DFT results

Ba2HfS4 (I4/mmm)
functional: HSE
calculated band gap E_g: 1.44 eV